Simulation summary

Formula & Symmetry & Case & Theory & Remark & Result \\
\hline
CoPdNi & P3m1, #156 & (112̄0)-plane biaxial strain: -1.5% & PBEsol & - & volume per atom 11.8 Å3/atom \\
RbBr₂Cl & P4/mmm, #123 & - & PBEsol & - & volume per atom 41.7 Å3/atom \\
ordered Na₀.₅Li₀.₅S & P3̄m1, #164 & - & PBEsol+D3(BJ) & - & E_form -1.01 eV/atom \\
ordered Hf₀.₅Ti₀.₅S₂ & - & 2D sheet & PBEsol & - & electron affinity (EA) 5.67 eV \\
B4SbAs2P & P-42m & - & PBE+D3(BJ) & doubtful: it includes the strain energy of another functional's geometry & E_form 0.05 eV/atom \\
FeSi-type RuSi & P213 & -0.75% biaxial strain in the (110) plane & PBE & - & volume per atom 13.1 Å3/atom \\
ZnGeN2 & P21/c & - & PBE+D3 & doubtful: it includes the strain energy of another functional's geometry & E_form -0.33 eV/atom \\
Nb4CN3 & P-3m1 & -2.4% biaxial strain in the (11-20) plane & PBEsol & - & density of states within about 0.2 eV of the Fermi energy 0.292 states/eV per atom; energy relative to the unstrained structure 27.96 meV/atom; average of the two in-plane principal stresses (tension taken as positive) -17.67 GPa \\